Simulation summary

Crystal & Symmetry & System & Functional & Remark & Result \\
\hline
Ag₄Zn₂Zr₃ & Cccm, no. 66 & (100) face & r2SCAN+rVV10 & - & surface energy σ 2.02 J/m² \\
BaO₂Zn & P3₁21, no. 152 & - & ensemble Monte Carlo (on r2SCAN's valleys corrected by HSE06) & - & peak electron drift velocity 1.70 10⁷ cm/s; electric field to reach 90% of the maximum electron drift velocity 360 kV/cm; Monte Carlo electron mobility along the field 87 cm² V⁻¹ s⁻¹; average electron energy at 300 kV/cm 0.112 eV; average electron transit velocity for the first 50 nm traveled in a 300 kV/cm field 1.32 10⁷ cm/s; electron v_d (300 kV/cm) 1.37 10⁷ cm/s \\
Li2SrGeO4 & I-42m & - & r2SCAN & - & K_0 92 GPa \\
sigma-phase Nb₂Pt & - & - & r2SCAN & - & E_form -0.54 eV atom⁻¹ \\
Sc2Ni2Sn & P4/mbm & - & r2SCAN & - & current spin polarisation (positive for majority spin) 0.00 %; ω_p,min over all directions 3.11 eV; maximum plasma frequency over all directions 6.03 eV; resistivity × mean free path (ρλ) 12.6 10⁻¹⁶ Ω m²; best-axis resistivity scaling figure of merit ρ_0 × λ 7.5 10⁻¹⁶ Ω m²; ρλ along the worst axis 19.1 10⁻¹⁶ Ω m² \\
Co₂CuO₈P₂ & P1̄, no. 2 & - & r2SCAN+U & - & shear modulus of elasticity 45 GPa; elastic modulus 118 GPa \\
ordered Mg₀.₇₅Zn₀.₂₅Se & P4̄3m, no. 215 & - & the Wannier-Mott model (on r2SCAN's masses and permittivity) & by the Wannier-Mott model & theoretical binding energy of the exciton associated with the optical gap 0.09 eV \\
P₃SSc₄ & Cmmm, no. 65 & - & r2SCAN & - & E_form -1.85 eV atom⁻¹ \\
CaPRh & P2₁3, no. 198 & - & r2SCAN & - & E_form -1.16 eV atom⁻¹ \\
Ba₂O₈Sn₃ & C2/m, no. 12 & - & r2SCAN & - & E_form -2.28 eV atom⁻¹ \\
MoNb₃ & Fm3̄m, no. 225 & - & r2SCAN & - & volume per atom 17.3 Å³/atom \\
Mg2Mn(PO4)2 & P21/c & - & r2SCAN+U & - & magnetic moment per atom 0.00 μ_B/atom \\
Ca₅Rh₂ & C2/c, no. 15 & - & anisotropic Eliashberg theory in r2SCAN & - & anisotropic Migdal–Eliashberg critical temperature T_c (r²SCAN, SOC-corrected where applicable) 0.0 K \\
BiCa₂O₆Sc & P2₁/c, no. 14 & - & derived from AMSET without the carriers' screening of phonons (r2SCAN's bands fitted to HSE06's, with spin-orbit coupling), and from the phonons' Boltzmann equation (r2SCAN) & - & ZT_max (n-type, T = 900 K, κ_ph scaled from 300 K) 0.188 \\
PbPtTe & P2₁3, no. 198 & - & r2SCAN+rVV10, harmonic & - & lowest r2SCAN vibrational frequency among modes that double the unit cell (negative for an imaginary mode) 42 1/cm; highest Γ-point phonon frequency without LO-TO splitting (r2SCAN) 166 1/cm; lowest Γ-point optical phonon frequency (r2SCAN, negative if imaginary) 58 1/cm; centre of gravity of the r²SCAN vibrational density of states 111 1/cm; r2SCAN-calculated energy of zero-point motion 20.7 meV atom⁻¹; ratio of upper to lower edge energy of the lowest-energy phonon gap with the r2SCAN meta-GGA (taken as 1 if gapless) 1.09 \\
Tl2PbZrSe4 & C2/c & - & r2SCAN & - & mass density 7.38 g cm⁻³; energy above the convex hull of competing phases -9 meV atom⁻¹; cohesive energy per atom 3.83 eV atom⁻¹ \\
Cs2GeS3 & Cmce & - & HSE06 & - & theoretical energy band gap 2.65 eV \\
LiNb₂O₅ & Cc, no. 9 & (111̄) face & r2SCAN & - & surface energy σ 0.79 J/m² \\
Ca₂Li₃O₆Sb & Fddd, no. 70 & - & r2SCAN & - & volume per atom 11.7 Å³/atom \\
FeSc₂Si₂ & C2/m, no. 12 & - & r2SCAN & - & E_form -0.72 eV atom⁻¹ \\
Ca₃O₆W & R3̄, no. 148 & - & r2SCAN+U & - & K_0 118 GPa \\
Cd₆GeO₈ & Fm3̄m, no. 225 & temperature: 300, mass of: Ge, mass: 195.1 & Boltzmann equation in r2SCAN, with Ge's mass set to 195.1 & - & share of κ_lat due to interband phonon tunnelling at 300 K (r2SCAN, Boltzmann equation, mass substitution on one element) 9.11 %; r2SCAN BTE 4ph share of heat-carrying phonon scattering at T = 300 K with mass substitution on one element 7.5 %; phonon mean free path at 50% cumulative lattice thermal conductivity at 300 K (BTE, r2SCAN, one element's mass changed) 48.1 nm; a-axis lattice thermal conductivity κ_lat at 300 K with mass substitution on one element (r2SCAN, phonon BTE) 4.64 W/(m K); phonon thermal conductivity along the b axis at T = 300 K from r²SCAN Boltzmann transport calculations with the mass of one atomic species modified 4.64 W/(m K); c-axis lattice thermal conductivity at 300 K from the Boltzmann transport equation in r2SCAN with the atomic mass of one element altered 4.64 W/(m K) \\
Al₃Ca₂Ge & R3̄m, no. 166 & - & r2SCAN+rVV10 & - & mass density 3.16 g cm⁻³; energy above the convex hull of competing phases 48 meV atom⁻¹; cohesive energy per atom 3.71 eV atom⁻¹; DOS(E_F) 0.38 per eV per atom \\
AgGaS₅Zn₃ & P1, no. 1 & - & r2SCAN & - & lattice thermal conductivity along the a axis at 300 K from the Boltzmann transport equation with r2SCAN 5.57 W/(m K); phonon thermal conductivity along b at 300 K from r²SCAN Boltzmann transport calculations 4.05 W/(m K); κ_L along c at 300 K (r2SCAN-BTE) 4.37 W/(m K); MFP below which phonons contribute 50% of κ_lat at 300 K (r²SCAN, BTE) 214.8 nm; average LTC at 300 K excluding isotope scattering, from r2SCAN Boltzmann transport calculations 4.72 W/(m K); four-phonon scattering rate of heat-carrying phonons normalized to their total rate at 300 K (Boltzmann equation, r2SCAN functional) 15.9 % \\
AlO₃Si & P3̄1m, no. 162 & - & HSE06 with independent particles, at 248 nm & - & HSE06 birefringence at 248 nm (if below the direct band gap) 0.004; sub-direct-gap refractive index at 248 nm calculated with the HSE06 hybrid functional 1.79 \\
Sc8ZrN6 & R-3 & (2-1-13) surface & r2SCAN & - & vacuum work function 3.00 eV \\
Sc₇Si₂Te₂ & Imm2, no. 44 & (051) face & r2SCAN & - & surface energy σ 0.97 J/m² \\
C₂Sc₂Zr & P3̄m1, no. 164 & - & r2SCAN & the magnetic order is undecided & magnetic moment per atom 0.08 μ_B/atom \\
beta-B₂HfO₅ & - & - & r2SCAN & - & mass density 6.85 g cm⁻³; energy above the convex hull of competing phases -24 meV atom⁻¹; cohesive energy per atom 7.16 eV atom⁻¹ \\
As₂Gd₃Te & C2/m, no. 12 & - & r2SCAN & - & E_form -1.74 eV atom⁻¹ \\
Ag₂SiTe₄Zn & I4̄, no. 82 & temperature: 300 & Boltzmann equation in r2SCAN+rVV10 & - & orientation-averaged phonon thermal conductivity at 300 K from r²SCAN Boltzmann transport calculations 1.11 W/(m K); smallest eigenvalue of the κ_L tensor at 300 K (r2SCAN-BTE) 1.01 W/(m K); lattice thermal conductivity anisotropy ratio κ_max/κ_min at 300 K (BTE, r2SCAN) 1.14; r2SCAN+vdW average phonon linewidth-to-frequency ratio at 300 K 3.8 % \\
NaSbTe2 & R-3m & - & r2SCAN & - & magnetic moment per atom 0.00 μ_B/atom \\